Calculations on ScInS₂ (R3̄m) with r2SCAN+rVV10, without spin-orbit coupling, at 300 K yield a density-of-states mass of the electrons of 1.90 mₑ and a density-of-states mass of the holes of 0.39 mₑ.